DFT results

| crystal | space group | system | functional | remark | result |
|---|---|---|---|---|---|
| MgZn2SbAs | C2/m | - | SevenNet-0 (machine-learned potential) | doubtful: the cell and its end members may not have kept one structure | mixing enthalpy with respect to P-3m1 MgZn2As2 and P-3m1 MgZn2Sb2 16.50 meV atom⁻¹ |
| zinc-blende SnGe | - | at a pressure of 0.5 GPa | DFT-PBEsol | - | calculated electronic band gap 0.00 eV |
| ScInZnSe3 | Cmcm | +2% biaxial strain in (010), no Poisson relaxation | r²SCANh | - | calculated electronic band gap 1.97 eV |
| Rb2PdHg2Cl8 | C2/m | +1.5% shear strain between [010] and [001] | DFT-HSE06 | - | calculated electronic band gap 3.37 eV |
| CaAuSb | Amm2 | - | r²SCAN+SOC | - | N(E) within ~0.4 eV of EF 0.268 states/eV per atom |
| CsRbCl2 | P4/mmm | - | SCAN+rVV10 | doubtful | hole effective mass mh* harmonically averaged over directions 1.446 m₀ |
| ZrTiAg | I4mm | - | DFT-r2SCAN | - | volume per atom 19.1 Å3/atom |
| Al4NP2Sb | P-4m2 | - | DFT-HSE06 | - | Debye temperature from elastic wave velocities 478.9 K |
| K4BrCl3 | Imm2 | - | PET-OMAD-S+D3(BJ) (machine-learned potential) | - | highest Γ-point phonon frequency of the simulation cell 173.8 cm⁻¹; mixing enthalpy with respect to P63/mmc KCl and P63/mmc KBr 3.313 meV atom⁻¹ |
| V2MoCr | Fm-3m | - | HISS | - | volume per atom 13.0 Å3/atom |
| CaMgPCl | R-3m | - | r²SCAN+D3(BJ) | - | minimum optical phonon frequency ω_min at the Γ point (imaginary modes negative) 75.77 cm⁻¹ |
| Sr4SnSi2GeO12 | P1 | - | DFT-PBEsol | - | formation energy per atom -2.63 eV atom⁻¹ |
| Al3PAsSb | Cm | - | TASK | doubtful | hole effective mass mh* harmonically averaged over directions 0.409 m₀ |
| CaSe2 | Cmcm | - | DFT-PBEsol | - | volume per atom 25.7 Å3/atom |
| tetragonal yttrium orthoniobate | - | -0.75% uniaxial deformation along [001] | r²SCAN+D3(BJ) | - | low-frequency dielectric constant 19.4 |
| chalcopyrite AgAlS2 | I-42d | - | DFT-r2SCAN | - | elastic stiffness coefficient c44 24.02 GPa; highest Γ-point phonon frequency of the simulation cell 443.3 cm⁻¹; Poisson's ratio νH in the Hill approximation 0.368; longitudinal wave velocity of the polycrystalline aggregate 5.019 km s⁻¹; polycrystalline shear wave velocity 2.292 km s⁻¹; Debye temperature from elastic wave velocities 278.1 K |